Relaxed structures from a DFT study of an ordered monolayer of the phosphonic acid C4H11O3P (R-PO(OH)2 → RPO3H* + H*, R = butyl, H* on a surface anion) on bare rutile GeO2(110)

They can include metastable forms, forms that only their symmetry keeps from distorting, and reference structures, such as a clean host or a free molecule. Many lattices were held, and may come from another functional. Learned potentials proposed many of the starting structures, and made any amorphous part.

A slab (12 C, 32 Ge, 33 H, 73 O and 3 P atoms), relaxed in rev-vdW-DF2 with the first 48 atoms held:
153
Lattice="4.6508 3.3609 0 -7.286 10.0826 0 0 0 42" pbc="T T F"
O 0.502 4.201 1
O 2.828 5.882 1
O -3.141 9.242 1
O -0.815 10.923 1
Ge -0.66 3.361 2.066
Ge 1.665 5.041 2.066
Ge -4.303 8.402 2.066
Ge -1.978 10.083 2.066
O 0.484 1.776 2.162
O 2.809 3.457 2.162
O -1.805 4.944 2.163
O 0.52 6.625 2.163
O -3.159 6.818 2.162
O -0.833 8.498 2.162
O -5.448 9.986 2.163
O -3.123 11.666 2.163
Ge 2.324 1.68 2.459
Ge 4.649 3.361 2.459
Ge -1.319 6.722 2.459
Ge 1.006 8.402 2.459
O 0.502 4.2 3.44
O 2.827 5.881 3.44
O -3.141 9.242 3.44
O -0.816 10.922 3.44
O 2.323 1.68 4.256
O 4.649 3.361 4.256
O -1.32 6.722 4.256
O 1.006 8.402 4.256
Ge 0.502 4.2 5.282
Ge 2.827 5.881 5.282
Ge -3.141 9.242 5.282
Ge -0.816 10.922 5.282
O 0.053 2.372 5.391
O 2.378 4.053 5.391
O -1.375 4.349 5.39
O 0.95 6.029 5.39
O -3.59 7.413 5.391
O -1.264 9.094 5.391
O -5.018 9.39 5.39
O -2.693 11.07 5.39
Ge 1.161 0.84 5.512
Ge 3.486 2.52 5.512
Ge -2.482 5.881 5.512
Ge -0.157 7.562 5.512
O 2.323 1.68 6.677
O 4.649 3.36 6.677
O -1.32 6.721 6.677
O 1.006 8.402 6.677
O 0.498 4.211 7.305
O 2.822 5.889 7.31
O -3.145 9.245 7.3
O -0.818 10.927 7.302
Ge -0.659 3.367 8.527
Ge 1.662 5.045 8.536
Ge -4.305 8.404 8.526
Ge -1.981 10.084 8.518
Ge -0.004 0.006 8.597
Ge 2.32 1.684 8.622
O 0.457 1.822 8.557
O 2.775 3.499 8.562
O -1.777 4.913 8.593
O 0.545 6.588 8.593
Ge -1.323 6.727 8.648
O -3.189 6.863 8.572
Ge 1.004 8.407 8.627
O -0.865 8.539 8.573
O -5.418 9.949 8.571
O -3.099 11.629 8.577
O -1.808 2.522 9.786
O 0.503 4.192 9.783
O -3.134 9.243 9.772
O -0.821 10.914 9.775
O -0.019 0.031 10.468
O 2.303 1.696 10.528
O -3.659 5.065 10.514
O -1.341 6.752 10.56
O -5.04 9.413 11.642
Ge 1.109 0.846 11.737
Ge -1.834 2.551 11.719
O 2.375 4.064 11.714
Ge 0.499 4.232 11.724
O 0.944 6.043 11.664
O -3.61 7.437 11.711
Ge -5.48 7.584 11.705
Ge -3.164 9.256 11.696
O -2.697 11.068 11.716
Ge -3.773 12.615 11.7
O 0.046 2.411 11.796
O -1.361 4.359 11.762
Ge -2.512 5.88 11.784
Ge -0.148 7.596 11.774
O -1.295 9.132 11.816
O -2.648 13.428 12.931
O -1.313 6.716 12.979
O 0.994 8.415 12.978
O -4.929 11.711 12.977
O -3.316 9.251 13.643
H 2.084 2.234 13.712
O 0.656 4.299 13.719
O 2.698 5.904 13.657
O -5.407 7.721 13.689
H 3.753 3.581 14.033
H -1.335 6.784 14.011
P 1.936 4.806 14.432
H 0.911 8.367 14.371
P -4.427 8.625 14.513
O 2.926 3.589 14.699
H -1.39 10.003 14.845
H -5.998 10.415 14.783
O 0.789 8.34 15.445
O -1.395 7.03 15.497
H -2.869 7.362 15.545
C -5.365 9.829 15.462
O -3.805 7.777 15.665
H -3.819 11.331 15.679
O -1.48 9.577 15.753
P -0.649 8.269 16.022
C 1.59 5.351 16.103
H 0.661 5.934 16.103
H -6.047 9.224 16.09
H -1.811 3.751 16.185
C -4.459 10.709 16.329
H -0.926 2.238 16.433
H 1.372 2.183 16.689
C -1.864 2.767 16.681
H 1.4 4.426 16.674
H -3.777 10.071 16.914
C 2.041 1.528 17.278
H 3.59 3.037 17.527
C -0.541 8.184 17.809
H -1.043 10.918 17.785
H -3.531 6.228 17.892
H -5.904 10.989 17.915
H -0.097 7.201 18.029
C 2.971 2.369 18.151
C -1.942 2.948 18.2
H -0.975 4.896 18.246
H -1.583 8.137 18.174
H 0.138 3.532 18.508
H 1.714 6.692 18.481
C 0.232 9.325 18.495
C -0.875 3.907 18.725
H 2.806 5.327 18.695
H -3.675 8.687 18.742
C -0.622 10.572 18.742
H -3.633 11.806 18.73
H 2.414 2.992 18.868
C -4.486 8.34 19.403
H -1.481 10.292 19.381
H -4.037 5.592 19.464
H -5.129 9.208 19.62
H -0.953 4.046 19.815
H -4.032 8.014 20.354

A slab (12 C, 32 Ge, 33 H, 73 O and 3 P atoms), relaxed in rev-vdW-DF2 with the first 48 atoms held:
153
Lattice="9.3017 6.7217 0 -3.643 5.0413 0 0 0 42" pbc="T T F"
O 0.502 4.201 1
O 2.828 5.882 1
O 5.153 7.562 1
O 7.479 9.242 1
Ge -0.661 3.361 2.066
Ge 1.665 5.041 2.066
Ge 3.99 6.722 2.066
Ge 6.316 8.402 2.066
O 0.484 1.776 2.162
O 2.809 3.457 2.162
O -1.805 4.944 2.163
O 5.135 5.137 2.162
O 0.52 6.625 2.163
O 7.46 6.818 2.162
O 2.846 8.305 2.163
O 5.171 9.986 2.163
Ge 2.324 1.68 2.459
Ge 4.649 3.361 2.459
Ge 6.975 5.041 2.459
Ge 9.3 6.722 2.459
O 0.502 4.2 3.44
O 2.827 5.881 3.44
O 5.153 7.561 3.44
O 7.478 9.242 3.44
O 2.323 1.68 4.256
O 4.649 3.361 4.256
O 6.974 5.041 4.256
O 9.299 6.722 4.256
Ge 0.501 4.2 5.282
Ge 2.827 5.881 5.282
Ge 5.152 7.561 5.282
Ge 7.478 9.242 5.282
O 0.053 2.372 5.391
O 2.378 4.053 5.391
O -1.375 4.349 5.39
O 4.704 5.733 5.391
O 0.95 6.029 5.39
O 7.029 7.413 5.391
O 3.276 7.71 5.39
O 5.601 9.39 5.39
Ge 1.161 0.84 5.512
Ge 3.486 2.52 5.512
Ge 5.811 4.201 5.512
Ge 8.137 5.881 5.512
O 2.323 1.68 6.677
O 4.649 3.36 6.677
O 6.974 5.041 6.677
O 9.3 6.721 6.677
O 0.501 4.205 7.299
O 2.825 5.885 7.302
O 5.154 7.566 7.309
O 7.469 9.24 7.303
Ge -0.663 3.36 8.515
Ge 1.663 5.045 8.531
Ge 3.987 6.723 8.524
Ge 6.314 8.402 8.537
Ge 0.003 0.005 8.63
Ge 2.318 1.682 8.624
O 0.449 1.816 8.556
Ge 4.644 3.361 8.621
O 2.779 3.501 8.566
O -1.78 4.903 8.566
Ge 6.969 5.041 8.607
O 5.105 5.178 8.567
O 0.547 6.588 8.574
O 7.433 6.855 8.59
O 2.873 8.27 8.574
O 5.195 9.949 8.597
O -1.816 2.517 9.777
O 0.49 4.193 9.766
O 2.837 5.897 9.777
O 5.148 7.548 9.785
O 0.024 0.029 10.54
O 2.299 1.688 10.499
O 4.639 3.371 10.513
O 6.947 5.042 10.518
O 2.376 4.078 11.636
O 0.93 6.043 11.644
O 5.595 9.396 11.636
Ge -1.826 2.532 11.712
Ge 0.497 4.202 11.695
Ge 5.778 4.206 11.724
O -1.379 4.343 11.744
Ge 2.797 5.9 11.722
O 7.024 7.404 11.712
Ge 5.139 7.58 11.718
Ge 4.511 10.923 11.679
Ge 1.202 0.879 11.814
O 0.037 2.379 11.75
Ge 3.44 2.528 11.75
O 4.683 5.763 11.815
O 3.278 7.722 11.768
O 1.023 8.397 12.945
O 2.345 1.712 12.991
O 3.378 10.052 12.98
O 5.666 11.695 13.003
O 0.609 4.208 13.597
O 7.373 9.194 13.625
H 6.717 5.644 13.688
O 2.626 5.83 13.657
O 5.229 7.72 13.679
H 8.803 7.025 13.788
H 4.659 3.787 13.931
H -0.375 6.457 14.251
P 1.417 5.235 14.424
P 6.523 8.191 14.453
O 7.379 6.965 14.847
H 3.678 7.819 14.788
O 0.389 6.332 14.932
O 4.963 4.472 15.091
H 5.22 9.81 15.524
H 2.839 3.76 15.552
O 3.203 7.831 15.665
H 0.428 2.975 15.818
C 2.021 4.412 15.894
C 5.927 9.056 15.903
H 6.995 5.944 15.983
P 2.292 9.035 16.141
H -1.794 3.77 16.205
H 2.477 5.182 16.541
H 5.342 8.325 16.483
C 0.923 3.598 16.582
O 6.794 5.207 16.671
C 6.968 9.73 16.791
H 0.155 4.283 16.978
H -1.586 2.266 17.127
H 2.283 2.095 17.325
H 0.879 7.542 17.288
C 1.566 8.339 17.623
C 1.439 2.698 17.709
H 5.622 11.179 17.665
H 0.648 1.973 17.972
C 6.304 10.382 18.011
H 4.598 4.097 18.075
H 3.193 7.01 18.155
H 5.66 9.635 18.512
H -1.347 4.984 18.558
C 2.585 7.799 18.635
H 2.586 4.25 18.745
H 3.286 8.603 18.92
C 1.85 3.461 18.968
C -1.997 4.223 19.019
H -1.35 3.426 19.42
H 0.979 3.952 19.429
H 1.186 6.457 19.59
H 2.299 2.794 19.721
H -2.511 4.698 19.87
C 1.912 7.236 19.888
H 3.513 5.851 20.414
H 1.324 8.034 20.376
C 2.919 6.656 20.879
H 3.624 7.429 21.225
H 2.42 6.235 21.764

A slab (12 C, 32 Ge, 33 H, 73 O and 3 P atoms), relaxed in rev-vdW-DF2 with the first 48 atoms held:
153
Lattice="-9.6114 8.4022 0 -4.6508 -3.3609 0 0 0 42" pbc="T T F"
O -6.474 -0.84 1
O -4.149 0.84 1
O -10.117 4.201 1
O -7.792 5.882 1
Ge -5.311 0 2.066
Ge -2.986 1.681 2.066
Ge -11.28 3.361 2.066
Ge -8.954 5.041 2.066
O -4.167 -1.585 2.162
O -1.841 0.096 2.162
O -6.456 1.584 2.163
O -10.135 1.776 2.162
O -4.131 3.264 2.163
O -7.81 3.457 2.162
O -12.424 4.944 2.163
O -10.099 6.625 2.163
Ge -2.327 -1.681 2.459
Ge -0.002 0 2.459
Ge -8.296 1.68 2.459
Ge -5.97 3.361 2.459
O -6.474 -0.841 3.44
O -4.149 0.84 3.44
O -10.117 4.2 3.44
O -7.792 5.881 3.44
O -2.328 -1.681 4.256
O -0.002 0 4.256
O -8.296 1.68 4.256
O -5.971 3.361 4.256
Ge -6.475 -0.841 5.282
Ge -4.149 0.84 5.282
Ge -10.118 4.201 5.282
Ge -7.792 5.881 5.282
O -4.598 -0.989 5.391
O -2.272 0.692 5.391
O -6.026 0.988 5.39
O -10.566 2.372 5.391
O -3.701 2.668 5.39
O -8.241 4.053 5.391
O -11.995 4.349 5.39
O -9.669 6.029 5.39
Ge -3.49 -2.521 5.512
Ge -1.165 -0.841 5.512
Ge -7.133 2.52 5.512
Ge -4.808 4.201 5.512
O -2.328 -1.681 6.677
O -0.002 -0.001 6.677
O -8.296 1.68 6.677
O -5.971 3.36 6.677
O -6.474 -0.846 7.311
O -4.15 0.842 7.312
O -10.114 4.2 7.302
O -7.792 5.879 7.304
Ge -5.313 -0.004 8.528
Ge -2.986 1.677 8.539
Ge -11.278 3.363 8.526
Ge -8.956 5.043 8.537
Ge -2.33 -1.682 8.643
O -4.197 -1.541 8.573
Ge -0.001 0 8.628
O -1.875 0.136 8.585
O -6.43 1.54 8.565
Ge -8.295 1.68 8.612
O -10.159 1.811 8.574
O -4.097 3.222 8.567
Ge -5.968 3.357 8.594
O -7.836 3.494 8.572
O -12.395 4.908 8.571
O -10.075 6.586 8.581
O -6.475 -0.83 9.797
O -4.168 0.843 9.796
O -10.115 4.187 9.777
O -7.782 5.888 9.776
O -4.649 -3.348 10.507
O -2.351 -1.677 10.541
O -8.28 1.666 10.516
O -5.95 3.332 10.476
O -9.667 6.012 11.645
Ge -6.473 -0.865 11.73
O -2.287 0.69 11.695
Ge -4.146 0.824 11.723
O -10.575 2.382 11.736
Ge -7.098 2.519 11.714
O -8.213 4.048 11.671
Ge -10.099 4.196 11.733
Ge -4.842 4.212 11.699
Ge -7.801 5.897 11.723
O -4.614 -0.976 11.812
O -6.022 0.963 11.818
O -3.706 2.666 11.753
O -11.964 4.334 11.772
Ge -13.109 5.853 11.786
Ge -10.76 7.555 11.758
O -8.346 1.751 12.934
O -5.965 3.364 12.941
O -9.624 8.376 12.946
O -2.329 -1.676 12.964
O -6.579 -0.95 13.737
O -9.941 4.25 13.674
O -7.937 5.876 13.662
O -4.019 0.87 13.771
H -8.15 1.256 13.774
H -11.908 6.506 14.024
H -4.987 3.192 14.054
H -6.928 3.608 14.126
H -9.664 8.34 14.303
P -8.705 4.781 14.45
P -3.21 1.987 14.49
O -4.155 3.263 14.666
O -7.66 3.651 14.828
H -4.586 -0.455 15.066
O -0.068 -0.024 15.389
O -12.045 6.237 15.358
H -9.88 6.204 15.923
P -3.797 -2.293 15.996
O -4.573 -0.898 15.96
C -9.237 5.328 16.069
C -2.899 1.58 16.212
H -10.798 3.837 16.233
H -2.52 0.548 16.26
H -6.729 -1.121 16.535
H -5.049 1.376 16.57
H -8.321 5.652 16.596
H -8.647 2.549 16.658
C -9.992 4.247 16.869
C -4.163 1.803 17.069
H -4.354 2.885 17.148
C -9.155 3.109 17.459
H -6.099 4.994 17.645
H -12.708 4.747 17.747
H -10.491 4.77 17.706
C -13.263 5.702 17.738
H -0.968 -0.198 18.003
H -8.355 3.537 18.093
H -2.986 -1.947 18.197
C -10.016 2.152 18.285
H -3.727 0.147 18.386
C -4.955 -2.847 18.527
C -4.054 1.198 18.467
H -5.488 -1.881 18.557
H -6.168 0.713 18.675
H -9.402 1.381 18.778
H -3.268 1.723 19.04
H -10.573 2.686 19.074
C -5.382 1.264 19.222
H -5.729 2.304 19.331
H -9.102 7.466 19.905
C -0.044 0.021 19.953
H -5.301 0.828 20.23
H -1.996 -0.894 20.288
H -4.026 -2.625 20.467
C -1.323 -0.164 20.768
H -1.876 0.784 20.864
H -1.103 -0.529 21.782

A slab (8 C, 24 Ge, 22 H, 54 O and 2 P atoms), relaxed in rev-vdW-DF2 with the first 36 atoms held:
110
Lattice="6.9763 5.0413 0 -3.643 5.0413 0 0 0 42" pbc="T T F"
O 0.502 4.201 1
O 2.828 5.882 1
O 5.153 7.562 1
Ge -0.66 3.361 2.066
Ge 1.665 5.041 2.066
Ge 3.99 6.722 2.066
O 0.484 1.776 2.162
O 2.809 3.457 2.162
O -1.805 4.944 2.163
O 5.135 5.137 2.162
O 0.52 6.625 2.163
O 2.846 8.305 2.163
Ge 2.324 1.68 2.459
Ge 4.649 3.361 2.459
Ge 6.975 5.041 2.459
O 0.502 4.2 3.44
O 2.827 5.881 3.44
O 5.153 7.561 3.44
O 2.323 1.68 4.256
O 4.649 3.361 4.256
O 6.974 5.041 4.256
Ge 0.502 4.2 5.282
Ge 2.827 5.881 5.282
Ge 5.152 7.561 5.282
O 0.053 2.372 5.391
O 2.378 4.053 5.391
O -1.375 4.349 5.39
O 4.704 5.733 5.391
O 0.95 6.029 5.39
O 3.276 7.71 5.39
Ge 1.161 0.84 5.512
Ge 3.486 2.52 5.512
Ge 5.811 4.201 5.512
O 2.323 1.68 6.677
O 4.649 3.36 6.677
O 6.974 5.041 6.677
O 0.499 4.203 7.3
O 2.824 5.883 7.301
O 5.15 7.564 7.305
Ge -0.667 3.359 8.528
Ge 1.664 5.043 8.518
Ge 3.99 6.725 8.525
Ge 2.317 1.679 8.618
O 0.451 1.817 8.566
Ge 4.652 3.367 8.627
O 2.783 3.497 8.586
O -1.781 4.904 8.573
Ge 6.97 5.042 8.626
O 5.102 5.179 8.562
O 0.547 6.591 8.595
O 2.871 8.266 8.57
O 0.498 4.199 9.762
O 2.834 5.889 9.769
O 5.147 7.551 9.789
O 2.294 1.676 10.516
O 4.673 3.397 10.539
O 6.959 5.04 10.508
O 2.377 4.062 11.624
O 0.045 2.376 11.736
Ge -1.827 2.529 11.74
Ge 3.472 2.541 11.678
Ge 0.499 4.193 11.682
O -1.365 4.346 11.689
Ge 2.819 5.877 11.69
O 0.943 6.046 11.672
O 4.686 5.741 11.81
Ge -2.501 5.855 11.762
O 3.269 7.691 11.756
Ge 2.205 9.262 11.805
O 2.32 1.75 12.966
O 4.581 3.392 13.006
O -3.608 5.033 12.983
O 0.58 4.226 13.573
O -1.885 2.681 13.66
O 2.665 5.753 13.664
H -0.799 6.475 13.787
H 1.112 7.82 13.785
H 0.061 0.777 14.232
P 1.362 5.259 14.434
H 3.816 5.844 14.656
O 0.494 6.464 14.793
O -0.005 1.475 15.013
P -1.445 2.081 14.99
O 4.543 5.959 15.377
H 2.939 3.933 15.633
H -1.026 4.243 15.834
H 1.283 3.429 15.92
C 1.932 4.319 15.872
H 3.409 8.952 15.948
C -1.489 3.34 16.269
C 4.081 8.703 16.79
H -0.839 2.995 17.093
H 2.556 5.984 17.11
C 1.936 5.077 17.201
H -2.49 5.726 17.263
H 3.658 7.809 17.28
H 0.914 5.424 17.438
H 5.63 5.299 17.602
C -2.867 4.827 17.782
H 3.471 3.821 18.053
C 2.476 4.209 18.34
C 6.377 5.107 18.388
H 1.826 3.321 18.464
H -2.142 4.601 18.587
H 2.379 9.285 18.977
H -0.574 0.937 19.063
H 3.252 5.84 19.558
C 2.576 4.974 19.658
H 1.591 5.356 19.972
H 2.964 4.34 20.469

A slab (8 C, 24 Ge, 22 H, 54 O and 2 P atoms), relaxed in rev-vdW-DF2 with the first 36 atoms held:
110
Lattice="-8.2938 1.6804 0 1.3176 -6.7217 0 0 0 42" pbc="T T F"
O -0.506 -4.201 1
O -6.474 -0.84 1
O -4.149 0.84 1
Ge -1.668 -5.041 2.066
Ge 0.657 -3.361 2.066
Ge -5.311 0 2.066
O -5.138 -5.138 2.163
O -2.813 -3.458 2.163
O -6.492 -3.265 2.162
O -0.488 -1.777 2.163
O -4.167 -1.585 2.162
O -1.841 0.096 2.162
Ge -4.652 -3.361 2.459
Ge -2.327 -1.681 2.459
Ge -0.002 0 2.459
O -0.506 -4.202 3.44
O -6.474 -0.841 3.44
O -4.149 0.84 3.44
O -4.653 -3.361 4.256
O -2.328 -1.681 4.256
O -0.002 0 4.256
Ge -0.506 -4.202 5.282
Ge -6.475 -0.841 5.282
Ge -4.149 0.84 5.282
O -0.955 -6.03 5.391
O -2.383 -4.053 5.39
O -6.923 -2.669 5.391
O -0.058 -2.373 5.39
O -4.598 -0.989 5.391
O -6.026 0.988 5.39
Ge -5.816 -4.201 5.512
Ge -3.49 -2.521 5.512
Ge -1.165 -0.841 5.512
O -4.653 -3.361 6.677
O -2.328 -1.681 6.677
O -0.002 -0.001 6.677
O -0.499 -4.212 7.302
O -6.469 -0.85 7.304
O -4.137 0.827 7.307
O -5.105 -5.186 8.549
Ge -1.665 -5.046 8.529
Ge 0.66 -3.367 8.525
Ge -5.307 -0.006 8.524
O -2.779 -3.504 8.552
Ge -4.646 -3.372 8.625
O -6.516 -3.23 8.587
O -0.455 -1.82 8.573
Ge -2.325 -1.692 8.618
O -4.192 -1.552 8.586
O -1.864 0.128 8.605
Ge -8.285 1.675 8.626
O -2.846 -5.873 9.785
O -0.513 -4.192 9.772
O -6.473 -0.831 9.777
O -4.607 -3.426 10.509
O -2.325 -1.726 10.517
O -8.232 1.647 10.53
O -0.931 -6.046 11.642
O -6.898 -2.707 11.635
Ge -0.475 -4.241 11.707
O -0.038 -2.399 11.723
O -4.586 -1.013 11.703
Ge -6.448 -0.893 11.701
Ge -1.156 -0.849 11.681
Ge -4.12 0.804 11.717
Ge -5.756 -4.216 11.796
O -2.343 -4.092 11.788
Ge -3.489 -2.568 11.769
O -6.001 0.931 11.842
O 1.264 -6.7 12.984
O -4.635 -3.351 12.985
O -2.323 -1.635 12.959
O -0.34 -4.257 13.649
O -3.946 0.668 13.621
O -6.57 -1.044 13.689
H -1.77 -1.949 13.773
H 0.069 -0.601 13.78
H -3.863 -3.607 14.201
P 0.382 -3.133 14.438
H -6.049 0.001 14.633
O -0.489 -1.89 14.662
P -3.051 -5.436 14.946
O -3.176 -3.878 14.96
O -5.783 0.718 15.327
H -0.877 -5.761 15.738
H -6.978 -4.126 15.787
H -5.566 -3.065 15.782
H -3.325 -1.327 15.793
C -7.439 -2.012 16.083
C -1.867 -5.914 16.197
C -6.54 -3.234 16.271
H -6.966 -1.12 16.533
H -0.102 -3.816 16.622
C -3.336 -0.645 16.662
H -1.962 -5.222 17.052
H -1.247 -0.958 17.069
H -4.314 -0.775 17.16
H -2.459 -3.158 17.367
C -2.203 -1.026 17.618
H -4.478 -4.619 17.693
H -7.248 1.089 17.656
C -6.344 -3.495 17.77
C -5.496 -4.722 18.097
H 0.956 -5.281 18.243
H -5.888 -2.596 18.228
C -2.367 -2.431 18.188
H -2.155 -0.289 18.441
H -1.508 -2.716 18.817
H -3.277 -2.51 18.806
H -5.418 -4.869 19.186

A slab (8 C, 24 Ge, 22 H, 54 O and 2 P atoms), relaxed in rev-vdW-DF2 with the first 36 atoms held:
110
Lattice="-8.2938 1.6804 0 1.3176 -6.7217 0 0 0 42" pbc="T T F"
O -0.506 -4.201 1
O -6.474 -0.84 1
O -4.149 0.84 1
Ge -1.668 -5.041 2.066
Ge 0.657 -3.361 2.066
Ge -5.311 0 2.066
O -5.138 -5.138 2.163
O -2.813 -3.458 2.163
O -6.492 -3.265 2.162
O -0.488 -1.777 2.163
O -4.167 -1.585 2.162
O -1.841 0.096 2.162
Ge -4.652 -3.361 2.459
Ge -2.327 -1.681 2.459
Ge -0.002 0 2.459
O -0.506 -4.202 3.44
O -6.474 -0.841 3.44
O -4.149 0.84 3.44
O -4.653 -3.361 4.256
O -2.328 -1.681 4.256
O -0.002 0 4.256
Ge -0.506 -4.202 5.282
Ge -6.475 -0.841 5.282
Ge -4.149 0.84 5.282
O -0.955 -6.03 5.391
O -2.383 -4.053 5.39
O -6.923 -2.669 5.391
O -0.058 -2.373 5.39
O -4.598 -0.989 5.391
O -6.026 0.988 5.39
Ge -5.816 -4.201 5.512
Ge -3.49 -2.521 5.512
Ge -1.165 -0.841 5.512
O -4.653 -3.361 6.677
O -2.328 -1.681 6.677
O -0.002 -0.001 6.677
O -0.495 -4.217 7.301
O -6.46 -0.86 7.306
O -4.137 0.821 7.303
Ge -1.663 -5.05 8.525
O -2.779 -3.51 8.544
O -0.447 -1.826 8.535
Ge -7.632 -1.689 8.523
Ge -5.303 -0.012 8.524
O -5.104 -5.19 8.555
Ge -4.642 -3.379 8.627
O -6.512 -3.237 8.607
Ge -2.314 -1.693 8.612
O -4.19 -1.559 8.601
O -1.862 0.13 8.59
Ge -8.287 1.665 8.632
O -2.851 -5.868 9.776
O -0.51 -4.186 9.773
O -6.48 -0.827 9.784
O -4.608 -3.434 10.537
O -2.267 -1.743 10.483
O -8.25 1.582 10.529
O -0.937 -6.068 11.612
O -6.896 -2.728 11.643
Ge -0.461 -4.258 11.702
O -2.353 -4.085 11.74
Ge -3.444 -2.529 11.721
O -4.566 -0.997 11.658
Ge -6.437 -0.897 11.703
Ge -4.108 0.814 11.704
Ge -5.809 -4.269 11.755
O -0.001 -2.44 11.826
Ge -1.168 -0.898 11.788
O -5.984 0.938 11.88
O -4.676 -3.359 13.01
O -2.355 -1.698 12.951
O -0.031 -0.013 12.992
H -5.194 -2.629 13.473
O -0.433 -4.434 13.641
O -6.174 -1.215 13.63
O -2.616 -5.767 13.71
H -8.126 0.969 13.871
H -2.306 -2.619 14.103
P -1.709 -4.719 14.461
O -2.448 -3.384 14.803
O 0.213 -1.616 14.807
H -5.006 0.621 14.751
P -6.74 -0.625 14.961
O -5.667 0.403 15.499
H -7.18 -2.837 15.616
H -2.439 -0.76 15.667
H -0.948 0.143 15.895
H -4.64 -2.467 15.953
C -1.426 -5.378 16.106
C -6.762 -1.969 16.152
C -1.977 0.039 16.271
H -2.445 -5.479 16.519
H -0.952 -4.562 16.673
C -5.392 -2.312 16.749
H -5.692 -4.437 16.965
H -7.467 -1.693 16.953
H -1.37 -2.422 17.36
H -5.037 -1.458 17.352
C -5.467 -3.573 17.614
H -3.313 -3.847 17.696
C -1.949 -0.368 17.748
H -0.014 -1.356 17.8
C -1.07 -1.587 18.013
H -2.983 -0.568 18.085
H -6.31 -3.48 18.324
H -0.275 -6.236 18.354
C -4.173 -3.828 18.383
H -4.202 -4.79 18.918
H -3.986 -3.034 19.124
H -1.143 -1.92 19.06

A slab (4 C, 16 Ge, 11 H, 35 O and 1 P atoms), relaxed in rev-vdW-DF2 with the first 24 atoms held:
67
Lattice="-5.9684 3.3609 0 -4.6508 -3.3609 0 0 0 42" pbc="T T F"
O -6.474 -0.84 1
O -4.149 0.84 1
Ge -5.311 0 2.066
Ge -2.986 1.681 2.066
O -4.167 -1.585 2.162
O -8.781 -0.097 2.163
O -1.841 0.096 2.162
O -6.456 1.584 2.163
Ge -2.327 -1.681 2.459
Ge -0.002 0 2.459
O -6.474 -0.841 3.44
O -4.149 0.84 3.44
O -2.328 -1.681 4.256
O -0.002 0 4.256
Ge -6.475 -0.841 5.282
Ge -4.149 0.84 5.282
O -4.598 -0.989 5.391
O -8.351 -0.693 5.39
O -2.272 0.692 5.391
O -6.026 0.988 5.39
Ge -3.49 -2.521 5.512
Ge -1.165 -0.841 5.512
O -2.328 -1.681 6.677
O -0.002 -0.001 6.677
O -6.462 -0.86 7.301
O -4.141 0.83 7.307
Ge -5.31 -0.011 8.521
O -6.424 1.533 8.55
Ge -2.977 1.674 8.53
O -4.185 -1.553 8.599
O -8.743 -0.146 8.554
O -1.869 0.125 8.592
Ge -8.285 1.666 8.636
Ge -5.964 3.348 8.61
O -6.476 -0.826 9.783
O -4.165 0.843 9.776
O -8.248 1.624 10.547
O -5.932 3.302 10.484
O -2.241 0.662 11.609
O -4.591 -1.006 11.716
Ge -6.457 -0.88 11.741
Ge -9.468 0.802 11.73
Ge -4.123 0.801 11.678
O -8.336 -0.73 11.752
O -5.997 0.939 11.833
Ge -7.07 2.509 11.771
O -2.336 -1.663 13.019
O -10.589 0.002 12.963
H -2.861 -0.956 13.491
O -3.846 0.635 13.648
O -6.589 -0.982 13.683
H -9.639 -0.361 14.127
P -7.806 -1.569 14.446
O -8.903 -0.518 14.842
H -1.214 -0.267 15.051
H -2.671 -0.983 15.768
C -1.886 -0.219 15.924
C -2.533 1.168 16.014
H -6.005 1.129 16.234
H -6.449 -1.443 16.355
H -3.369 1.174 16.733
C -1.082 -0.57 17.177
H -0.214 0.112 17.247
H -7.439 0.653 17.173
C -6.576 1.338 17.154
H -5.937 1.106 18.021
H -1.697 -0.391 18.078

A slab (4 C, 16 Ge, 11 H, 35 O and 1 P atoms), relaxed in rev-vdW-DF2 with the first 24 atoms held:
67
Lattice="4.6508 3.3609 0 -3.643 5.0413 0 0 0 42" pbc="T T F"
O 0.502 4.201 1
O 2.828 5.882 1
Ge -0.661 3.361 2.066
Ge 1.665 5.041 2.066
O 0.484 1.776 2.162
O 2.809 3.457 2.162
O -1.805 4.944 2.163
O 0.52 6.625 2.163
Ge 2.324 1.68 2.459
Ge 4.649 3.361 2.459
O 0.502 4.2 3.44
O 2.827 5.881 3.44
O 2.323 1.68 4.256
O 4.649 3.361 4.256
Ge 0.501 4.2 5.282
Ge 2.827 5.881 5.282
O 0.053 2.372 5.391
O 2.378 4.053 5.391
O -1.375 4.349 5.39
O 0.95 6.029 5.39
Ge 1.161 0.84 5.512
Ge 3.486 2.52 5.512
O 2.323 1.68 6.677
O 4.649 3.36 6.677
O -1.816 2.517 7.308
O 0.502 4.192 7.309
Ge -0.66 3.357 8.546
Ge 1.666 5.038 8.527
O 0.46 1.81 8.597
O 2.781 3.492 8.573
O -1.777 4.903 8.577
O 0.55 6.582 8.551
Ge -1.312 6.718 8.614
Ge 1.005 8.394 8.611
O 0.508 4.219 9.784
O 2.81 5.876 9.786
O -1.273 6.704 10.516
O 1.001 8.357 10.507
O 0.072 2.354 11.592
Ge -1.794 2.483 11.742
O 2.393 4.026 11.748
Ge 0.52 4.171 11.73
O -1.372 4.333 11.695
Ge -2.486 5.875 11.668
O 0.978 5.997 11.816
Ge -0.13 7.529 11.774
O 0 0.048 12.965
O 2.267 1.697 12.972
O 0.432 4.063 13.638
O -1.609 2.484 13.654
H -1.252 6.08 13.75
H -3.021 4.778 13.764
P -0.861 3.634 14.406
O -1.81 4.837 14.59
H 2.217 3.689 15.222
H 0.955 1.507 15.564
H -0.08 6.638 15.703
C -0.413 3.113 16.074
C 2.156 3.195 16.206
C 0.89 2.335 16.282
H -1.287 2.533 16.42
H 0.683 8.058 16.444
C -0.216 7.424 16.465
H -0.408 4.051 16.658
H 2.076 4.004 16.959
H 0.844 1.861 17.28
H -0.255 6.923 17.447
